First-principles data

formula  case  functional  surface distortion energy [eV]  E_def(adsorbate) [eV]  E_int between the deformed adsorbate and surface [eV]  ΔEc,nl on adsorption (nonlocal dispersion term) [eV]  zero-point vibrational energy difference upon adsorption [eV]  highest harmonic wavenumber of the adsorbate [cm^-1]
H2O adsorbate on Si–H-functionalized α-cristobalite SiO2(101) (Si–H: 4.9 nm⁻²)  0.61 intact molecules per nm²  r2SCAN+rVV10  0.04  0.00  -0.32  -0.09  0.06  3875